monoclinic HfO2, F–vacancy defect pair (F(O)–V(O)), charge +1, on the O site with 4 Hf at 2.14 to 2.25 Å and the O site with 3 Hf at 2.04 to 2.14 Å, atom: Hf with 5 O at 2.04 to 2.19 Å and 1 F at 2.15 Å, 2.1 Å from the defect / r²SCAN / Bader charge of Hf (ground state) 2.30 e / change in the Bader charge of Hf (from the perfect crystal) -0.35 e